DFT results

BaSrTi$_2$O$_6$ (space group P4/mmm), P4/mmm configuration, 33% heteroatomic pairs
functional: DFT (PBE)
remark: doubtful: the cells may differ in a second way, such as a distortion that only some of them made, so their differences needn't come from the stated change
energy relative to the I4mm order: -1.581 meV/atom